Simulation summary

Pd2HfGe2 [I4/mmm] / PET-OMat-S (machine-learned potential) (remark: doubtful: the cell is unstable against strain in DFT) / single-crystal elastic constant C11: 113.2 GPa / single-crystal elastic constant C12: 172.9 GPa / single-crystal elastic constant C13: 125.7 GPa / single-crystal elastic constant C33: 203.5 GPa / single-crystal elastic constant C44: 17.47 GPa
RuNiPt<sub>2</sub> intermetallic [#225] / PBEsol (remark: doubtful: the cell is unstable against strain in DFT) / single-crystal elastic constant C11: 147.5 GPa / single-crystal elastic constant C12: 320.0 GPa / single-crystal elastic constant C44: 115.8 GPa
InAlZn2 [P4/mmm] / PET-OMAD-S (machine-learned potential) / single-crystal elastic constant C11: 79.57 GPa / single-crystal elastic constant C12: 60.16 GPa / single-crystal elastic constant C13: 51.72 GPa / single-crystal elastic constant C33: 92.16 GPa / single-crystal elastic constant C44: -7.10 GPa
Ba2PdLi [R3m] / PET-OMat-S (machine-learned potential) / single-crystal elastic constant C11: 29.81 GPa / single-crystal elastic constant C12: 11.15 GPa / single-crystal elastic constant C13: 0.15 GPa / single-crystal elastic constant C33: -0.11 GPa / single-crystal elastic constant C44: -0.26 GPa
Pt2GaSi [P4/mmm] / PET-OMat-S (machine-learned potential) / single-crystal elastic constant C11: 177.2 GPa / single-crystal elastic constant C12: 169.7 GPa / single-crystal elastic constant C13: 118.3 GPa / single-crystal elastic constant C33: 153.9 GPa / single-crystal elastic constant C44: -95.41 GPa
yttrium tin nitride (YSn<sub>2</sub>N<sub>3</sub>) [#164] / HISS / single-crystal elastic constant C11: 247.6 GPa / single-crystal elastic constant C12: 137.5 GPa / single-crystal elastic constant C13: 110.4 GPa / single-crystal elastic constant C33: 291.1 GPa / single-crystal elastic constant C44: 30.49 GPa
NiRhAl<sub>2</sub> intermetallic [#123] / PET-OMat-S (machine-learned potential) / single-crystal elastic constant C11: 290.0 GPa / single-crystal elastic constant C12: 69.87 GPa / single-crystal elastic constant C13: 146.8 GPa / single-crystal elastic constant C33: 234.2 GPa / single-crystal elastic constant C44: 111.2 GPa
scheelite LuNbO4 [I41/a] / PBEsol (remark: doubtful: the cell is unstable against strain in DFT) / single-crystal elastic constant C11: 281.9 GPa / single-crystal elastic constant C12: 131.0 GPa / single-crystal elastic constant C13: 73.02 GPa / single-crystal elastic constant C33: 229.5 GPa / single-crystal elastic constant C44: 32.95 GPa
Mn<sub>2</sub>PtSn intermetallic [#216] / PET-OMat-S (machine-learned potential) (remark: not the ground state) / single-crystal elastic constant C11: 39.28 GPa / single-crystal elastic constant C12: 70.73 GPa / single-crystal elastic constant C44: 58.59 GPa
Rb<sub>2</sub>Li<sub>2</sub>OBr<sub>2</sub> [#139] / PBEsol / single-crystal elastic constant C11: 36.12 GPa / single-crystal elastic constant C12: 36.94 GPa / single-crystal elastic constant C13: 3.76 GPa / single-crystal elastic constant C33: 28.84 GPa / single-crystal elastic constant C44: 5.80 GPa
sodium rhodium chloride (NaRhCl<sub>6</sub>) [#148] / HSE06 / single-crystal elastic constant C11: 25.16 GPa / single-crystal elastic constant C12: 11.45 GPa / single-crystal elastic constant C13: 9.93 GPa / single-crystal elastic constant C33: 35.01 GPa / single-crystal elastic constant C44: 3.15 GPa
SnHgS2 [P3m1] / PET-OMAD-S (machine-learned potential) (remark: doubtful: it relaxed to a cell whose proportions differ from the given one's by over 8%) / single-crystal elastic constant C11: 76.63 GPa / single-crystal elastic constant C12: 21.58 GPa / single-crystal elastic constant C13: 5.22 GPa / single-crystal elastic constant C33: 21.42 GPa / single-crystal elastic constant C44: -2.26 GPa
copper cobalt phosphide (CuCoP) [#129] / PBEsol (remark: doubtful: the cell is unstable against strain in DFT) / single-crystal elastic constant C11: 243.7 GPa / single-crystal elastic constant C12: 148.0 GPa / single-crystal elastic constant C13: 141.5 GPa / single-crystal elastic constant C33: 340.2 GPa / single-crystal elastic constant C44: -18.26 GPa
rhodium iridium antimonide (Rh<sub>2</sub>IrSb) [#139] / SevenNet-l3i5 (machine-learned potential) (remark: doubtful: it relaxed to a cell whose proportions differ from the given one's by over 8%) / single-crystal elastic constant C11: 189.7 GPa / single-crystal elastic constant C12: 202.0 GPa / single-crystal elastic constant C13: 169.7 GPa / single-crystal elastic constant C33: 198.3 GPa / single-crystal elastic constant C44: 14.96 GPa
yttrium titanium niobium germanide (YTiNb<sub>2</sub>Ge<sub>2</sub>) [#99] / PET-MAD-S 1.6 (machine-learned potential) (remark: doubtful: the cell is unstable against strain in DFT) / single-crystal elastic constant C11: 128.3 GPa / single-crystal elastic constant C12: 141.0 GPa / single-crystal elastic constant C13: 64.69 GPa / single-crystal elastic constant C33: 187.6 GPa / single-crystal elastic constant C44: 61.46 GPa
Hf<sub>2</sub>ZrCN [#160] / PET-MAD-S 1.6 (machine-learned potential) (remark: doubtful: the cell is unstable against strain in DFT) / single-crystal elastic constant C11: 243.6 GPa / single-crystal elastic constant C12: 68.93 GPa / single-crystal elastic constant C13: 60.13 GPa / single-crystal elastic constant C33: 281.0 GPa / single-crystal elastic constant C44: -144.4 GPa
ordered In<sub>0.5</sub>Al<sub>0.5</sub>Au [#123] / HSE06 (remark: doubtful: the cell is unstable against strain in DFT) / single-crystal elastic constant C11: 71.83 GPa / single-crystal elastic constant C12: 93.12 GPa / single-crystal elastic constant C13: 68.93 GPa / single-crystal elastic constant C33: 74.05 GPa / single-crystal elastic constant C44: -37.81 GPa
Al<sub>4</sub>P<sub>2</sub>AsSb [#115] / GFN1-xTB (tight binding) / single-crystal elastic constant C11: 114.7 GPa / single-crystal elastic constant C12: 36.21 GPa / single-crystal elastic constant C13: 53.01 GPa / single-crystal elastic constant C33: 92.92 GPa / single-crystal elastic constant C44: -14.94 GPa
potassium lithium copper oxide (KLi<sub>2</sub>CuO<sub>2</sub>) [#139] / SOGGA / single-crystal elastic constant C11: 76.29 GPa / single-crystal elastic constant C12: 50.53 GPa / single-crystal elastic constant C13: 41.26 GPa / single-crystal elastic constant C33: 68.20 GPa / single-crystal elastic constant C44: -1.26 GPa
MgPb3O4 [P-43m] / HISS (remark: doubtful: the cell is unstable against strain in DFT) / single-crystal elastic constant C11: 96.76 GPa / single-crystal elastic constant C12: 77.01 GPa / single-crystal elastic constant C44: -119.0 GPa
titanium vanadium carbide (Ti<sub>4</sub>V<sub>2</sub>C<sub>3</sub>) [#157] / HSE06 (remark: doubtful: the cell is unstable against strain in DFT) / single-crystal elastic constant C11: 350.2 GPa / single-crystal elastic constant C12: 93.90 GPa / single-crystal elastic constant C13: 64.08 GPa / single-crystal elastic constant C33: 358.1 GPa / single-crystal elastic constant C44: -338.5 GPa
scandium niobium germanide (ScNbGe) [#129] / PBEsol (remark: doubtful: the cell is unstable against strain in DFT) / single-crystal elastic constant C11: 109.2 GPa / single-crystal elastic constant C12: 171.6 GPa / single-crystal elastic constant C13: 74.19 GPa / single-crystal elastic constant C33: 244.8 GPa / single-crystal elastic constant C44: 65.39 GPa
tungsten selenide (WSe<sub>4</sub>) [#124] / PBEsol (remark: doubtful: the cell is unstable against strain in DFT) / single-crystal elastic constant C11: 39.95 GPa / single-crystal elastic constant C12: 81.26 GPa / single-crystal elastic constant C13: 13.27 GPa / single-crystal elastic constant C33: 153.4 GPa / single-crystal elastic constant C44: 4.52 GPa
magnesium wolframate [#88] / LDA (remark: doubtful: the cell is unstable against strain in DFT) / single-crystal elastic constant C11: 163.4 GPa / single-crystal elastic constant C12: 109.3 GPa / single-crystal elastic constant C13: 85.35 GPa / single-crystal elastic constant C33: 161.8 GPa / single-crystal elastic constant C44: 6.95 GPa